Computed values

Q: What does HISS give for FeMnPtAu5 [Pmm2]?
A: The electronic DOS in a window of about ±0.2 eV centered on the Fermi energy is 0.276 states/eV per atom, the spin polarization ratio near the Fermi energy is -12.24 % and the largest local magnetic moment (spin contribution) is 4.570 Bohr magnetons.

Task: estimate the HSE06 result for Zr₂GaB [R3̄m] (-0.5% (112̄0) biaxial strain).
Answer: electronic DOS in a window of about ±0.2 eV centered on the Fermi energy 0.369 states/eV per atom and mean magnitude of the group velocity on the Fermi surface 5.577 10⁵ m/s

Task: estimate the LDA result for SnCd3Se4 [I4/mmm].
Answer: electronic DOS in a window of about ±0.2 eV centered on the Fermi energy 0.168 states/eV per atom

Task: estimate the HSEsol result for FeAgCu₂ [I4̄m2].
Answer: electronic DOS in a window of about ±0.2 eV centered on the Fermi energy 0.203 states/eV per atom, spin polarization ratio near the Fermi energy 11.70 % and largest local magnetic moment (spin contribution) 3.458 Bohr magnetons

Task: estimate the PBEsol+U result for ScNi4In [F-43m].
Answer: electronic DOS in a window of about ±0.2 eV centered on the Fermi energy 0.739 states/eV per atom

Task: estimate the HSEsol result for CoCu₂In₃ [P3̄m1].
Answer: electronic DOS in a window of about ±0.2 eV centered on the Fermi energy 0.255 states/eV per atom

Q: What does MGGAC give for LaGa₂ [P6/mmm] (fixed CaGa₂ cell)?
A: The electronic DOS in a window of about ±0.2 eV centered on the Fermi energy is 0.594 states/eV per atom and the mean magnitude of the group velocity on the Fermi surface is 4.614 10⁵ m/s.

Q: What does r²SCAN+SOC give for SrGaBi₂ [P4/mmm]?
A: The electronic DOS in a window of about ±0.2 eV centered on the Fermi energy is 0.352 states/eV per atom and the mean magnitude of the group velocity on the Fermi surface is 7.556 10⁵ m/s.

Q: What does LDA give for MoCrPt₆ [P4/mmm]?
A: The electronic DOS in a window of about ±0.2 eV centered on the Fermi energy is 0.957 states/eV per atom, the spin polarization ratio near the Fermi energy is 42.60 %, the largest local magnetic moment (spin contribution) is 2.862 Bohr magnetons, the MAE (positive for easy axis) is 0.138 meV/atom, the magnetocrystalline anisotropy energy per unit volume (positive values favor an easy axis) is 1.495 MJ/m³ and the element-resolved orbital moment for the most magnetic element is 0.099 Bohr magnetons.

Task: estimate the HSE06 result for CoNiAs [F4̄3m] (remark: doubtful: a missing or small moment may come from starting with too little spin, or none).
Answer: electronic DOS in a window of about ±0.2 eV centered on the Fermi energy 0.364 states/eV per atom

Q: What does PBEsol give for Ba₂Au₄Zn₃Ga [P4̄m2] (+3% (001) biaxial strain)?
A: The electronic DOS in a window of about ±0.2 eV centered on the Fermi energy is 0.390 states/eV per atom and the mean in-plane stress σ∥ (positive = tensile) is 1.474 GPa.

Q: What does HSE06 give for AgCu [P4/mmm]?
A: The electronic DOS in a window of about ±0.2 eV centered on the Fermi energy is 0.221 states/eV per atom.

Q: What does SG4 give for Sc₄RhCu₂In [R3̄m]?
A: The electronic DOS in a window of about ±0.2 eV centered on the Fermi energy is 0.672 states/eV per atom.

Task: estimate the rev-vdW-DF2 result for SnSc2Te4 [R3m].
Answer: electronic DOS in a window of about ±0.2 eV centered on the Fermi energy 0.221 states/eV per atom and energy per atom referenced to the I4̄m2 structure -63.28 meV/atom

Q: What does LDA give for Pd2FeCo [Imm2] (on the lattice of Mn2FeCo)?
A: The electronic DOS in a window of about ±0.2 eV centered on the Fermi energy is 1.222 states/eV per atom, the mean magnitude of the group velocity on the Fermi surface is 2.245 10⁵ m/s, the spin polarization ratio near the Fermi energy is -25.76 %, the largest local magnetic moment (spin contribution) is 2.215 Bohr magnetons, the MAE (positive for easy axis) is -0.125 meV/atom and the magnetocrystalline anisotropy energy per unit volume (positive values favor an easy axis) is -1.943 MJ/m³.

Q: What does PBEsol give for Nb₂Ta₄Mo₃ [P3̄m1] (fixed Nb₂W₄Mo₃ cell)?
A: The electronic DOS in a window of about ±0.2 eV centered on the Fermi energy is 0.808 states/eV per atom.

Q: What does PBEsol give for Sc3PtAu2 [P4/mmm] (remark: doubtful)?
A: The electronic DOS in a window of about ±0.2 eV centered on the Fermi energy is 0.765 states/eV per atom.

Q: What does LDA give for rutile-type RuO₂?
A: The electronic DOS in a window of about ±0.2 eV centered on the Fermi energy is 0.571 states/eV per atom.

Task: estimate the r2SCAN result for Sr₂Ca₃Ni₂ [C2/m].
Answer: electronic DOS in a window of about ±0.2 eV centered on the Fermi energy 0.534 states/eV per atom, arithmetic mean of the Voigt and Reuss shear moduli 11.37 GPa, Hill-averaged Young's modulus 29.30 GPa, νH 0.288, polycrystalline longitudinal sound velocity 3.517 km/s and vt (polycrystal) 1.918 km/s

Q: What does MS0 give for Ni₃AgSb₂Bi [Cm]?
A: The electronic DOS in a window of about ±0.2 eV centered on the Fermi energy is 0.428 states/eV per atom.

Task: estimate the r²SCAN+rVV10 result for D019 MoIr₃ (remark: doubtful).
Answer: electronic DOS in a window of about ±0.2 eV centered on the Fermi energy 0.643 states/eV per atom

Task: estimate the HSE06 result for LaNb2Si2C [P4/mmm].
Answer: electronic DOS in a window of about ±0.2 eV centered on the Fermi energy 0.389 states/eV per atom

Task: estimate the PBEsol result for Pd3Si4 [C2/m] (+2% biaxial strain in the (100) plane) (remark: doubtful: the average over energy may be far from the value at the Fermi level itself, and can even change the other way).
Answer: electronic DOS in a window of about ±0.2 eV centered on the Fermi energy 0.340 states/eV per atom

Task: estimate the r2SCAN result for HfWTi₂Si₄ [Pmm2] (at 9 gigapascals).
Answer: electronic DOS in a window of about ±0.2 eV centered on the Fermi energy 0.397 states/eV per atom